DFT results

Crystal, Case, Method, Remark, log10(R_Co(0001)/R_SiO₂) for uptake at 150 °C
Co(0001) (clean) vs. a-SiO₂ (4.1 OH nm⁻²), "initial uptake of tricarbonyl(trimethylenemethane)ruthenium after the inhibitor aniline (100 Pa; a full layer wherever it stays), precursor at 10 Pa", transition-state theory on rev-vdW-DF2//r²SCAN+rVV10 (no better than guessing on published processes), "this method missed its lab check on sticking probabilities; first steps on ideal surfaces, not a film's selectivity; one patch of a glass that a learned potential made; the reference surface relaxed to a lower form; the slab has a lower form; this approach missed its lab check on selectivity; uptake on Co(0001) is rough", -0.6